Computed values

Formula	Space group	System	Method	Remark	Result
tetragonal GaMnGe	P4/nmm	Ti$_\text{Mn}$, dopant: Ti, 25%	GGA-PBE	-	unit-cell parameter a 3.963 Å; c-axis lattice parameter 6.073 Å; average nearest-neighbor distance at the 12-coordinate dopant site 2.706 Å; change in average atomic volume 4.334 %
orthorhombic ZnMg$_{2}$O$_{3}$(0 1 0) surface	Immm	thickness t = 4.3 Å	GGA-PBE	-	γ$_{surf}$ 0.78 J m⁻²
ScInGa2O6	R3	-	r²SCAN	-	electron effective mass m* 0.31 m0
orthorhombic titanium orthosilicate	Cmmm	Ta$_\text{Ti}$, 1 out of 4	LDA	-	substitution energy E$_{sub}$ 0.60 eV
rhombohedral GST124	R3m	2D sheet, 2 layers thick	HSE	doubtful	CBM depth below vacuum 5.33 eV
2H-aluminum nitride	-	neutral V$_\text{Al}$, -0.5% biaxial strain in the (0001) plane, 36-atom supercell	GGA-PBEsol	-	average outward displacement of the defect's nearest neighbors 0.182 Å; largest displacement of a host atom 0.198 Å
LaSi2NbO8	I-4m2	(100) surface, 3.5 Å film	HSE06@PBE	-	calculated direct band gap 3.411 eV
monoclinic tetratantalum hafnium pentacarbide	C2/m	neutral V$_\text{C}$ (next to 6 Ta), 30-site supercell, all Δμ = 0 relative to the elemental phases	GGA-PBEsol	-	formation energy E$_{f}$ 0.56 eV